Formula; Symmetry; Case; Method; Remark; Spin magnetic moment in the +1 charge state [Bohr magnetons]
monoclinic ZrO2; P21/c; La on Zr's site next to Ti on Zr's site; HSE06; the host may rearrange around La_Zr–Ti_Zr(+1); 2